First-principles data

[r2SCAN-D4//ωB97X-D3(BJ)] gaseous Pd(OAc)2, name: bis(acetato)palladium (remark: not checked against measurements): vertical ionization energy = 9.04 eV, adiabatic ionization energy = 8.97 eV, vertical electron affinity = 0.66 eV, adiabatic electron affinity = 1.76 eV, anion vertical detachment energy = 2.84 eV
[CCSD(T)//ωB97X-D3(BJ)] gaseous Ru(CO)(NH3), name: ammine(carbonyl)ruthenium (remark: not checked against measurements): vertical ionization energy = 6.71 eV
[B2GP-PLYP-D3(BJ)//ωB97X-D3(BJ)] gaseous ZrCl2(OH), name: dichloro(hydroxo)zirconium (remark: not checked against measurements): vertical ionization energy = 7.58 eV, adiabatic ionization energy = 7.38 eV, vertical electron affinity = 0.87 eV, adiabatic electron affinity = 0.98 eV, anion vertical detachment energy = 1.24 eV
[B2GP-PLYP-D3(BJ)//ωB97X-D3(BJ)] gaseous WO2(OEt)2, name: diethoxodioxotungsten (remark: not checked against measurements; spin-contaminated): vertical ionization energy = 10.72 eV
[ωB97M-V//ωB97X-D3(BJ)] gaseous Mo(NH3), name: amminemolybdenum (remark: not checked against measurements; a ground state's spin is unsure): vertical ionization energy = 5.42 eV, adiabatic ionization energy = 5.26 eV, vertical electron affinity = 0.30 eV
[r2SCAN-D4//ωB97X-D3(BJ)] gaseous Mo(NtBu)2(NH2)2, name: diamidobis(tert-butylimido)molybdenum (remark: not checked against measurements): vertical ionization energy = 7.49 eV, adiabatic ionization energy = 7.08 eV, adiabatic electron affinity = 0.26 eV, anion vertical detachment energy = 1.40 eV
[ωB97M-V//ωB97X-D3(BJ)] gaseous Mo(NtBu), name: (tert-butylimido)molybdenum (remark: not checked against measurements; a ground state's spin is unsure): vertical ionization energy = 6.01 eV, adiabatic ionization energy = 5.99 eV, vertical electron affinity = 0.46 eV, adiabatic electron affinity = 0.80 eV
[r2SCAN-D4//ωB97X-D3(BJ)] gaseous LaCp, name: (cyclopentadienyl)lanthanum (remark: not checked against measurements; a ground state's spin is unsure; not a one-electron transition, so may not be a spectrum's first strong band): vertical ionization energy = 4.96 eV
[PBE0-D3(BJ)//ωB97X-D3(BJ)] gaseous MoBr2(CO)4, name: dibromotetracarbonylmolybdenum (remark: not checked against measurements): vertical ionization energy = 8.16 eV, adiabatic ionization energy = 8.05 eV, vertical electron affinity = 2.48 eV, adiabatic electron affinity = 3.26 eV, anion vertical detachment energy = 3.87 eV
[CCSD(T)//ωB97X-D3(BJ)] gaseous Si(O)Me, name: methyloxosilicon (remark: not checked against measurements): vertical ionization energy = 8.83 eV, adiabatic ionization energy = 8.14 eV, vertical electron affinity = 1.65 eV, adiabatic electron affinity = 1.94 eV, anion vertical detachment energy = 2.07 eV
[B2GP-PLYP-D3(BJ)//ωB97X-D3(BJ)] gaseous N2H2, name: diazene: vertical ionization energy = 10.05 eV, adiabatic ionization energy = 9.41 eV
[r2SCAN-D4//ωB97X-D3(BJ)] gaseous TeCl(NEtMe), name: chloro(ethylmethylamido)tellurium (remark: not checked against measurements): vertical ionization energy = 7.98 eV, vertical electron affinity = 0.28 eV, adiabatic electron affinity = 1.63 eV, anion vertical detachment energy = 2.70 eV
[PBE0-D3(BJ)//ωB97X-D3(BJ)] gaseous MoCl4Br, name: bromotetrachloromolybdenum (remark: not checked against measurements): vertical ionization energy = 9.14 eV, adiabatic ionization energy = 9.08 eV, vertical electron affinity = 3.73 eV, adiabatic electron affinity = 4.12 eV, anion vertical detachment energy = 4.23 eV
[r2SCAN-D4//ωB97X-D3(BJ)] gaseous InH2Me, name: dihydrido(methyl)indium (remark: not checked against measurements): vertical ionization energy = 9.53 eV, adiabatic ionization energy = 8.51 eV, vertical electron affinity = 0.24 eV, adiabatic electron affinity = 0.52 eV, anion vertical detachment energy = 1.14 eV
[ωB97M-V//ωB97X-D3(BJ)] gaseous ReOCl2, name: dichlorooxorhenium (remark: not checked against measurements): vertical ionization energy = 9.24 eV, vertical electron affinity = 1.81 eV, adiabatic electron affinity = 1.97 eV, anion vertical detachment energy = 2.08 eV
[CCSD(T)//ωB97X-D3(BJ)] gaseous MgH(vinyl), name: hydrido(vinyl)magnesium (remark: not checked against measurements): vertical ionization energy = 9.29 eV, adiabatic ionization energy = 8.62 eV, adiabatic electron affinity = 0.19 eV, anion vertical detachment energy = 0.69 eV
[r2SCAN-D4//ωB97X-D3(BJ)] gaseous HfMeCl, name: chloro(methyl)hafnium (remark: not checked against measurements): vertical ionization energy = 7.18 eV, adiabatic ionization energy = 6.74 eV, vertical electron affinity = 0.75 eV, adiabatic electron affinity = 0.80 eV, anion vertical detachment energy = 0.99 eV
[ωB97M-V//ωB97X-D3(BJ)] gaseous NiMe, name: methylnickel (remark: not checked against measurements): vertical ionization energy = 8.11 eV, adiabatic ionization energy = 8.09 eV, vertical electron affinity = 0.31 eV
[ωB97M-V//ωB97X-D3(BJ)] gaseous ClF, name: chlorine monofluoride (remark: not checked against measurements): vertical ionization energy = 12.66 eV, adiabatic ionization energy = 12.51 eV, vertical electron affinity = 0.38 eV, adiabatic electron affinity = 2.36 eV
[PBE0-D3(BJ)//ωB97X-D3(BJ)] gaseous MoCl5(NH2), name: amidopentachloromolybdenum (remark: not checked against measurements): vertical ionization energy = 10.16 eV, adiabatic ionization energy (the cation is rearranged) = 8.70 eV, vertical electron affinity = 3.93 eV, adiabatic electron affinity = 4.34 eV, anion vertical detachment energy = 4.48 eV
[ωB97M-V//ωB97X-D3(BJ)] gaseous TiOCl2, name: dichlorooxotitanium (remark: not checked against measurements): vertical ionization energy = 11.83 eV, adiabatic ionization energy = 11.12 eV, vertical electron affinity = 2.30 eV, adiabatic electron affinity = 2.63 eV, anion vertical detachment energy = 2.95 eV
[CCSD(T)//ωB97X-D3(BJ)] gaseous MgCl(SH), name: chloro(sulfanyl)magnesium (remark: not checked against measurements): vertical ionization energy = 9.91 eV, adiabatic ionization energy = 9.64 eV, vertical electron affinity = 0.41 eV, adiabatic electron affinity = 0.98 eV, anion vertical detachment energy = 1.74 eV
[B2GP-PLYP-D3(BJ)//ωB97X-D3(BJ)] gaseous Ga(OAc)3, name: tris(acetato)gallium (remark: not checked against measurements): vertical ionization energy = 10.57 eV, adiabatic ionization energy (the cation is rearranged) = 9.60 eV, adiabatic electron affinity (the anion is rearranged) = 0.48 eV, anion vertical detachment energy (the anion is rearranged) = 3.21 eV
[r2SCAN-D4//ωB97X-D3(BJ)] gaseous SiO, name: silicon monoxide (remark: this method's mean absolute error is over its lab check's limit): vertical ionization energy = 11.34 eV
[ωB97M-V//ωB97X-D3(BJ)] gaseous IrOCl3, name: trichlorooxoiridium (remark: not checked against measurements): vertical ionization energy = 10.24 eV, adiabatic ionization energy = 10.12 eV, vertical electron affinity = 3.05 eV
[PBE0-D3(BJ)//ωB97X-D3(BJ)] gaseous TaCl4(StBu), name: (tert-butanethiolato)tetrachlorotantalum (remark: not checked against measurements): vertical ionization energy = 9.48 eV, adiabatic ionization energy = 8.37 eV, vertical electron affinity = 2.24 eV, adiabatic electron affinity = 2.46 eV, anion vertical detachment energy = 2.70 eV
[r2SCAN-D4//ωB97X-D3(BJ)] gaseous AlH2(SMe), name: dihydrido(methanethiolato)aluminium (remark: not checked against measurements): vertical ionization energy = 9.37 eV, adiabatic ionization energy = 8.94 eV, adiabatic electron affinity = 0.55 eV, anion vertical detachment energy = 1.32 eV
[r2SCAN-D4//ωB97X-D3(BJ)] gaseous LaMe, name: methyllanthanum (remark: not checked against measurements; not a one-electron transition, so may not be a spectrum's first strong band): vertical ionization energy = 5.45 eV
[CCSD(T)//ωB97X-D3(BJ)] gaseous MgH, name: magnesium monohydride (remark: not checked against measurements): vertical ionization energy = 6.93 eV, adiabatic ionization energy = 6.92 eV, vertical electron affinity = 0.80 eV, adiabatic electron affinity = 0.87 eV, anion vertical detachment energy = 0.91 eV
[PBE0-D3(BJ)//ωB97X-D3(BJ)] gaseous TaCl3(NMe2), name: trichloro(dimethylamido)tantalum (remark: not checked against measurements): vertical ionization energy = 6.85 eV, adiabatic ionization energy = 6.40 eV, vertical electron affinity = 0.58 eV
[B2GP-PLYP-D3(BJ)//ωB97X-D3(BJ)] gaseous BEt3, name: triethylborane: vertical ionization energy = 10.00 eV, adiabatic ionization energy = 9.09 eV
[PBE0-D3(BJ)//ωB97X-D3(BJ)] gaseous PH2(CF3), name: (trifluoromethyl)phosphine: vertical ionization energy = 10.93 eV